DFT results

At the HSE06+SOC level, n-type carriers in CsNb(PO₄)₂ (space group C2/m) shows a thermopower S with 1e+18 carriers/cm³ at 300 K of -599 μV K⁻¹, a thermopower S with 1e+19 carriers/cm³ at 300 K of -401 μV K⁻¹, a thermopower S with 1e+20 carriers/cm³ at 300 K of -212 μV K⁻¹ and a thermopower S with 1e+21 carriers/cm³ at 300 K of -83 μV K⁻¹.

According to DFT (r2SCAN), SrTa4O11 (space group P6322) has a sum of the 0 K compliance matrix elements S11 and S12 of 2.93 1/TPa, an elastic compliance constant s13 at T = 0 K of -0.87 1/TPa and an elastic compliance constant s33 at T = 0 K of 3.04 1/TPa.

According to r²SCAN+SOC, holes in BaMgPF (space group P4/nmm) has a thermopower S with 1e+18 carriers/cm³ at 600 K of 736 μV K⁻¹, a thermopower S with 1e+19 carriers/cm³ at 600 K of 538 μV K⁻¹, a thermopower S with 1e+20 carriers/cm³ at 600 K of 341 μV K⁻¹ and a thermopower S with 1e+21 carriers/cm³ at 600 K of 160 μV K⁻¹.

At the r²SCAN+rVV10 and r²SCAN level, hexagonal GaTe shows a wavenumber of the most intense infrared band of 181 1/cm, an absolute infrared intensity of the most intense band of 185 km/mol, a total infrared absorption intensity of 197 km/mol and a maximum polar-mode LO frequency ωLO of 203 1/cm.

According to DFT (r2SCAN), Sr₅V₃O₁₃ (space group P6₃/m) has a Sr RMS displacement per axis at 298 K of 0.097 Å, a V RMS displacement per axis at 298 K of 0.080 Å and an O RMS displacement per axis at 298 K of 0.127 Å.

According to DFT (r2SCAN), BiPdSbO₆ (space group P312) has a maximum polar-mode LO frequency ωLO of 649 1/cm.

At the HSE06+SOC level, holes in ScAlO₃ (space group R3̄) shows a thermopower S with 1e+18 carriers/cm³ at 600 K of 871 μV K⁻¹, a thermopower S with 1e+19 carriers/cm³ at 600 K of 673 μV K⁻¹, a thermopower S with 1e+20 carriers/cm³ at 600 K of 475 μV K⁻¹ and a thermopower S with 1e+21 carriers/cm³ at 600 K of 278 μV K⁻¹.

According to DFT (r2SCAN), KBO₂ (space group R3̄c) has a minimum B–O interatomic distance of 1.31 Å and a minimum K–O interatomic distance of 2.76 Å.

According to DFT (r2SCAN), weberite-type Y₃TaO₇ (space group C222₁) has a percent expansion of the a axis for 1% volume expansion of 0.58, a per cent change in b-axis length for a unit-cell volume change of 1 per cent of 0.27 and a % change in c per 1% change in cell volume of 0.15.

According to DFT (r2SCAN), Na2C2O4N8·3H2O (space group C2) has a stiffness matrix element C11 of 48.9 GPa, a stiffness matrix element C12 of 22.2 GPa, a stiffness matrix element C13 of 18.5 GPa, a stiffness matrix element C22 of 65.0 GPa, a stiffness matrix element C23 of 12.6 GPa and a stiffness matrix element C33 of 24.8 GPa.

According to DFT (r2SCAN), InGaO3 (space group R-3) has an axial thermal expansivity (1/a)(da/dT) at 300 K of 6.3 ×10⁻⁶ K⁻¹, a b-axis CTE at 300 K of 6.3 ×10⁻⁶ K⁻¹ and a linear thermal expansion coefficient along the c axis at 300 K of 7.9 ×10⁻⁶ K⁻¹.

At the r²SCAN+rVV10 level, Sc₂CF₂ (space group R3̄m) (at T = 600 K) shows a median velocity of phonons carrying heat along the best-conducting direction of 3.9 km s⁻¹ and a median relaxation time of heat-carrying phonons along the highest-κ direction of 3.2 ps.

According to DFT (r2SCAN), KNaSi₂O₅ (space group P2₁/c) has a vibrational Helmholtz free energy at 50 K of 83 meV/atom, a vibrational Helmholtz free energy at 100 K of 81 meV/atom, a vibrational Helmholtz free energy at 200 K of 71 meV/atom, a vibrational Helmholtz free energy at 298 K of 55 meV/atom, a vibrational Helmholtz free energy at 600 K of -28 meV/atom and a vibrational Helmholtz free energy at 1000 K of -190 meV/atom.

According to HSE06+SOC, Cd₂ZnTe₃ (space group Cc) has a 900 K conductivity-to-relaxation-time ratio (undoped) of 0.00044 ×10¹⁸ per Ω m s.

According to DFT (r2SCAN), SmBS₃ (space group Pna2₁) has an average on-site harmonic force constant for samarium of 111 N/m, an average on-site harmonic force constant for boron of 295 N/m and an average on-site harmonic force constant for sulfur of 168 N/m.

According to HSE06+SOC, n-type carriers in ordered Hf₀.₂₅Ti₀.₇₅O₂ (space group P1̄) (remark: The electrons are so heavy that they may hop rather than move in bands, which the calculation assumes) has a thermopower S with 1e+18 carriers/cm³ at 300 K of -757 μV K⁻¹, a thermopower S with 1e+19 carriers/cm³ at 300 K of -558 μV K⁻¹, a thermopower S with 1e+20 carriers/cm³ at 300 K of -360 μV K⁻¹ and a thermopower S with 1e+21 carriers/cm³ at 300 K of -168 μV K⁻¹.

According to r²SCAN+SOC, holes in ordered MgSnAs₁.₅P₀.₅ (space group C2) has a maximum power factor per unit relaxation time (PF/τ) at 300 K of 10 ×10¹⁰ W/(m K² s), a maximum power factor per unit relaxation time (PF/τ) at 600 K of 34 ×10¹⁰ W/(m K² s) and a maximum power factor per unit relaxation time (PF/τ) at 900 K of 58 ×10¹⁰ W/(m K² s).

At the r²SCAN+U level, Sr₃Fe₂O₇ (space group I4/mmm) shows a mean phonon frequency of 284 1/cm, a Debye characteristic temperature from the first moment of the phonon spectrum of 544 K, a width of the largest phonon bandgap of 0 1/cm, a zero-point energy correction of 52.7 meV/atom and a heat capacity per unit mass at constant volume and 298 K of 0.518 J g⁻¹ K⁻¹.

According to DFT (r2SCAN), Sr₅(BO₃)₃Br (space group C222₁) (remark: signs depend on the cell's orientation) has a r41^el of -0.29 pm/V, a r63^el of -0.28 pm/V and a r52^el of -0.28 pm/V.

At the DFT (r2SCAN) level, Al₂Sn(BO₃)₂F₂ (space group I4₁/amd) (at T = 600 K) shows a 50% quantile of the κL-weighted phonon frequency distribution of 64 1/cm and a 90% quantile of the κL-weighted phonon frequency distribution of 246 1/cm.

At the DFT (r2SCAN) level, Ca2RhSnO6 (space group P21/c) (at 300 K) shows a 50% thermal conductivity accumulation frequency at 100 nm grain size of 95 1/cm and a 90% thermal conductivity accumulation frequency at 100 nm grain size of 240 1/cm.

According to DFT (r2SCAN), Ca₅SnS₆ (space group C2/m) (at T = 600 K) has a lattice thermal conductivity along the a axis within a single 100 nm grain of 2.0 W/m-K, an intragrain lattice thermal conductivity along b for a grain size of 100 nm of 1.9 W/m-K and a single-grain lattice thermal conductivity κl (c axis, 100 nm grain) of 2.0 W/m-K.

At the r²SCAN+SOC level, electrons in La3WN5 (space group I4/mcm) (remark: The undoped crystal's own electrons and holes change the coefficient by 10 μV/K or more up to 10¹⁹ per cm³ at 900 K, and the second set's often at heavier doping and lower temperature too. Those values hang on the gap, and on giving electrons and holes the same relaxation time. r2SCAN usually makes a gap too narrow. HSE06 gives these bands a gap of 1.57 eV) shows a thermopower S with 1e+18 carriers/cm³ at 900 K of -180 μV K⁻¹, a thermopower S with 1e+19 carriers/cm³ at 900 K of -547 μV K⁻¹, a thermopower S with 1e+20 carriers/cm³ at 900 K of -368 μV K⁻¹ and a thermopower S with 1e+21 carriers/cm³ at 900 K of -169 μV K⁻¹.

According to r²SCAN+U, TiTaMoO₆ (space group P3̄1c) has a percent expansion of the a axis for 1% volume expansion of 0.18 and a % change in c per 1% change in cell volume of 0.63.